1. α-cristobalite SiO2(101) with 4.9 single silanols per nm², band of the scissor of NH2 bonded to N (one mode per cell) at the reacting site after the step O-MoCl4* + N2H4 → O-MoCl3(NHNH2)* + HCl (earlier: MoCl5 binds at O-H and loses Cl as HCl), 1.6 nm² cell: GGA-PBEsol (remark: not checked against measurements; the product may have lower forms) out-of-plane IR intensity per cell 4.9 km/mol
2. beta-Si3N4 (P63/m), Hf on Si's site next to Si on N's site, charge +3, on the N site with 3 Si at 1.73 to 1.74 Å: r2SCAN meta-GGA (remark: such values missed their lab check; the frozen core may make Si's shifts 10 to 20% too large) mean initial-state Si 2p binding energy shift of 2 atoms at 2.0 Å from the defect centre, relative to the pristine crystal 0.68 eV, initial-state Si 2p BE shift vs. pristine bulk (one atom, 2.7 Å from defect center) 2.31 eV, initial-state Si 2p BE shift vs. pristine bulk (one atom, 3.0 Å from defect center) 1.64 eV
3. gallium(III) arsenide (F-43m, no. 216), Te substituting for As at the As-core Lomer edge dislocation, Burgers vector 1/2⟨110⟩, line along ⟨110⟩, glide plane (001), core structure: 5/7 ring, one defect per 16.0 Å of line: HSE06 on r2SCAN geometries (remark: not checked against measurements; the crystal between the cell's cores is strongly sheared) stable q (core site, EF 47% of the way from VBM to CBM) 1 e, most stable charge state in the bulk with the Fermi level 47% of the way up the gap 1 e
4. non-crystalline In–Ga–Zn oxide with [In]:[Ga]:[Zn] = 1:3:2, O atom (bonded to 3 In and 1 Zn at 1.90 to 2.47 Å), quenched structure 6, no defects: r2SCAN meta-GGA (remark: such values missed their lab check; a learned potential made the glass) ¹⁷O quadrupole coupling C_Q (eQV_zz/h) -2.26 MHz, electric field gradient asymmetry parameter 0.20
5. pre-reactive complex for gas-phase ligand exchange between TaHI4 and BH3 to form TaH2I3 and BH2I, spin-zero state: ωB97X-D3(BJ) H-B MBO (additional reactant–reactant bond) 0.58, sum of Hirshfeld charges on the atoms of the first reactant 0.07 e
6. gas-phase dissociative electron attachment e⁻ + Ga(SMe)3 → Ga(SMe)2 + SMe⁻: CCSD(T)//ωB97X-D3(BJ) (remark: not checked against measurements) 0 K thermochemical threshold energy 1.61 eV
7. clean Cu(111), I atom (bonded to H, and to Cu of the surface) of intact adsorbed HI, adsorbed at a surface density of 1.14 × 10¹⁴ per cm²: r2SCAN ΔSCF on r2SCAN+rVV10 geometries (remark: its lab check passed, but had no case like this; at best metastable, as a reacted form is lower) I 3d5/2 core-level binding energy (CLBE, Fermi-level reference, aligned to one measured peak) 620.83 eV
8. GaMe3 adsorbed on bare rutile GeO2(110), coverage 0.93 × 10¹⁴ cm⁻², molecular state: HSE06-D3//r2SCAN+rVV10 (remark: not checked against measurements; depends on the slab's thickness; at best metastable, as a reacted form is lower in r2SCAN+rVV10) adsorption energy, negative when adsorption is favourable -0.96 eV
9. gaseous Se(NHtBu), name: (tert-butylamido)selenium: ωB97M-V//ωB97X-D3(BJ) (remark: not checked against measurements) adiabatic electron affinity (AEA) 1.37 eV
10. monoclinic zirconium oxide (P21/c, no. 14), Cl_O center, charge -1, at a 3-fold site of O, C1 symmetry, atom: the defect's Cl, with 3 Zr and 8 O as neighbours: PBEsol at r2SCAN's lattice Einstein wavenumber ν̃_E in the stiffest direction with the remaining atoms held fixed 419 cm^-1
11. amorphous In-Zn oxide (In:Zn = 2:1), O atom (bonded to 2 In and 2 Zn; 3.59 Å from the defect) at interstitial H (charge +1; as a hydroxyl; nearest metals Zn at 2.4 Å, In at 2.6 Å, In at 2.8 Å, In at 2.8 Å and In at 3.4 Å): HSE06 on r2SCAN geometries (remark: such values missed their lab check; a learned potential made the glass; includes a lasting rearrangement of the glass) ¹⁷O quadrupole coupling C_Q (eQV_zz/h) -2.70 MHz
12. reaction Ni(iPr-dad)* → Ni* + iPr-dad* on Al-terminated NiAl(100), iPr-dad: 1,4-diisopropyl-1,4-diazabutadiene: RPBE//rev-vdW-DF2 (remark: the saddle has no imaginary mode on a rigid slab; the barrier may be too low, as DFT didn't follow the whole path; an earlier saddle may be higher) activation barrier relative to the adsorbed reactant 0.84 eV
13. the reaction CCCH2CH2C(O)O* + O* → CCCH2CHC(O)O* + OH* on Ir(100): RPBE//rev-vdW-DF2 (remark: not checked against measurements) surface reaction energy ΔE, each adsorbate in its own cell 0.33 eV
14. a-InZnO (In:Zn = 1:2), Zn atom (bonded to 4 O; 2.15 Å from the defect) at an O vacancy (charge +2; the missing O was bonded to 5 Zn; nearest metals Zn at 2.0 Å, Zn at 2.1 Å, Zn at 2.1 Å, Zn at 2.5 Å and Zn at 2.5 Å): LAK on r2SCAN geometries (remark: such values missed their lab check; a learned potential made the glass; includes a lasting rearrangement of the glass) ⁶⁷Zn quadrupolar coupling constant C_Q 23.2 MHz
15. titanium mononitride (Fm-3m, no. 225), ordered alloy formed by replacing 1 out of every 8 Ti atoms with Zr, neutral Ti7ZrN8 cell of symmetry Fm-3m, in tension along [100], other stresses relaxed: r2SCAN meta-GGA strain energy at 1% tensile strain 1.6 meV atom⁻¹, strain energy at 2.5% tensile strain 9.4 meV atom⁻¹, strain energy at 5% tensile strain 34.4 meV atom⁻¹, strain energy at 7.5% tensile strain 70.5 meV atom⁻¹, strain energy at 10% tensile strain 114.0 meV atom⁻¹, strain energy at 12.5% tensile strain 161.4 meV atom⁻¹
16. free-standing TiO2(110) thin film (rutile, P42/mnm, 6 cation layers), 2×1, bare, 1 Zn for Ti and 1 O vacancy per cell (38 Å²), dopants in the cation layer just beneath the outermost one: r2SCAN+rVV10 (remark: not checked against measurements) solution energy (taking up wurtzite ZnO and giving off rutile TiO2) 1.949 eV per Zn, dopant-induced shift in the vacuum-level step ΔE_vac (dopant side minus far side) 0.48 eV
17. THF-ligated SbCl3 losing atomic Cl in the gas phase to form SbCl2(thf), thf: tetrahydrofuran: r2SCAN-D4//ωB97X-D3(BJ) (remark: not checked against measurements) dissociation energy at 0 K 3.45 eV
18. non-crystalline In–Ga–Zn oxide with [In]:[Ga]:[Zn] = 10:1:1, O atom (bonded to 2 In and 1 Ga; 2.73 Å from the defect) at an O vacancy with one H 2.3 Å away (charge -1; as H on metal; the missing O was bonded to 3 In; the metals nearest to the vacant site are In at 1.5 Å, In at 1.9 Å, In at 2.3 Å, In at 3.1 Å and In at 3.5 Å): LAK on r2SCAN geometries (remark: such values missed their lab check; a learned potential made the glass; it may ionize in a larger cell; metals trap two of the electrons, and in HSE06 such forms are almost never as stable as charge +1) ¹⁷O quadrupole coupling C_Q (eQV_zz/h) 3.76 MHz
19. reaction Ti(CH3CH(CH3)O)4* + H* → Ti(CH3CH(CH3)O)3* + CH3CH(CH3)OH* on Si/Ti-terminated C54-TiSi2(131) (axes a < b < c): r2SCAN+rVV10//rev-vdW-DF2 (remark: this method puts whole depositions too far uphill) surface reaction energy ΔE, each adsorbate in its own cell -0.76 eV
20. Cu monomer at a close-packed step on Ni(100): r2SCAN+rVV10 (remark: this method missed its lab check on barriers) activation energy for adatom hopping on the upper terrace 0.581 eV, barrier to adatom hopping along the ascending step edge, on the lower terrace side 0.403 eV, downhill hopping barrier across the step, from the upper edge 1.019 eV, ESB for a descending hop (descent transition state relative to terrace transition state) 0.482 eV, Eex for descent of the step (from the upper edge) 1.036 eV, Schwoebel barrier for exchange at the step edge (descent saddle less terrace saddle) 0.500 eV
21. HI(ads) → H(ads) + I(ads) on Ru(0001) at 6.9 nm⁻² Cl precoverage, slab area 1.02 × 10⁻¹⁴ cm² per cell: harmonic transition-state theory on RPBE//rev-vdW-DF2 log10 of the site-normalized backward rate constant in s⁻¹ at unit coverages, 300 °C 2.7
22. amorphous In-Ga oxide (In:Ga = 1:1), O atom (bonded to 2 In and 1 Ga; 3.01 Å from the defect) at interstitial H (charge -1; as H on metal; nearest metals Ga at 1.5 Å, In at 2.0 Å, In at 2.8 Å, Ga at 3.1 Å and In at 3.5 Å): LAK on r2SCAN geometries (remark: such values missed their lab check; a learned potential made the glass; usually not the lowest form at this charge) ¹⁷O quadrupole coupling C_Q (eQV_zz/h) 5.07 MHz
23. hydroxyl-terminated monoclinic HfO2(-111) with 2.3 terminal and 2.3 bridged OH per nm², band of the skeletal bend at C bonded to Mo and O (mixed with the skeletal bend at Mo bonded to five C and O; skeletal bend at O bonded to C and Hf; the highest in wavenumber of 4 such; 2 modes per cell) at the reacting site after the step Mo(CO)6 → Mo(CO)5* + CO, computational cell 1.3 nm² in area: rev-vdW-DF2 (remark: not checked against measurements; the product may have lower forms) out-of-plane IR intensity per cell 0.7 km/mol
24. solid AlBi(tBu)3(Et)3, molecular solid, space group: P21/c, formula units per primitive cell: 4: r2SCAN-D4//rev-vdW-DF2 (remark: the same calculation in rev-vdW-DF2 missed its lab check on differences between like compounds) electronic sublimation energy (no vibrational corrections) 111.2 kJ mol⁻¹, enthalpy of sublimation at 298 K, estimated as the static sublimation energy minus 2RT 106.2 kJ mol⁻¹, D4 dispersion correction to the static sublimation energy 76.7 kJ mol⁻¹
25. gas-phase ion-pair formation e⁻ + Mo(CO)5(py) → Mo(CO)4(py)⁻ + CO⁺ + e⁻, py: pyridine: ωB97M-V//ωB97X-D3(BJ) (remark: not checked against measurements) 0 K thermochemical threshold energy 14.71 eV
26. clean bixbyite Sc2O3(111), reaction Sc* + TiF4(g) → [1 Ti in Sc's place, with 1 F adsorbed]* + ScF3(g) at a top Sc atom (originally bonded to 5 O), periodic surface cell, 1.67 nm² in area: r2SCAN+rVV10 (remark: not checked against measurements) ΔE_rxn of the conversion -0.11 eV
27. surface step SiH4* + Br* → SiH3* + HBr* on the Si-terminated Mo3Si(110) surface carrying 7.4 preadsorbed Br per nm², slab area 1.35 × 10⁻¹⁴ cm² per cell: rev-vdW-DF2 (remark: this method missed its lab check on clean surfaces' barriers; the layer rearranges into a higher form than its reference, and a lower one may exist; an adsorbed state may be short-lived; the barrier may be too high, as the path starts above the reactants' lowest state; only an estimate, as no saddle converged) Ea,rev (from separately adsorbed products) 2.84 eV
28. alpha-aluminium oxide, La_Al–Hf_Al, charge 0, spin 1/2, about C3 symmetry, nucleus: O with 3 Al at 1.84 to 1.98 Å and 1 Hf at 2.06 Å, 2.06 Å from the atom with the most spin, mean of 3 alike: DD-PBE0 on HSE06 geometries isotropic hyperfine interaction with the oxygen-17 nucleus 0.99 MHz, A_dip(¹⁷O) (A∥ = A_iso + 2A_dip) -2.58 MHz, ¹⁷O CQ 2.59 MHz, integrated spin magnetization in the atom's Voronoi volume 0.032 electrons
29. the reaction WO2Cl2* → WOCl2* + O* on Si-terminated tetragonal WSi2(112) precovered with 5.6 I per nm², 1.24 nm² cell: harmonic transition-state theory on r2SCAN+rVV10//rev-vdW-DF2 (remark: the same calculation in rev-vdW-DF2 missed its lab check on clean surfaces' barriers; the surface itself rearranges; counts from the reactant's rearranged layer; the top may be too high, as its layer is in a higher form than the reactant's; may include a further rebuilding of the surface; may be too fast, as any rise to the separated fragments isn't counted) log10(sr) at 300 °C, with sr the reactive sticking coefficient without blocking by the layer 0.0
30. niobium(IV) carbide (Fm-3m, no. 225), Ge_Nb center: RPBE on r2SCAN geometries (remark: not checked against measurements; the ideal crystal is unstable in this method) solution energy of Ge relative to bulk Ge and bulk Nb 4.45 eV
31. Y3Al5O12 garnet, Rh_Y center: r2SCAN with HSE06 band edges max. stable charge state q 2 e, lowest thermodynamically stable charge state -2 e
32. Si-N cleavage reaction in silicon nitride wet etching by aqueous H2PO4⁻ (model cluster Si(NHSiH3)(NH2)2-NH2), plus 3 explicit H2O, etchant conc. 1 M, proceeding associatively: ωB97M-V/SMD//B3LYP-D4 (remark: this method missed its lab check; ωB97M-V's Si-N barriers are far below those from measured etch rates) effective activation Gibbs energy at 25 °C (maximum rise above the lowest preceding minimum, reactants included) 29.0 kJ mol⁻¹, log10 of the Eyring rate constant per bond (s⁻¹) at 25 °C and 1 M etchant 7.7, decimal logarithm of the second-order Eyring rate coefficient per bond in dm³ mol⁻¹ s⁻¹ at 25 °C and infinite dilution 7.7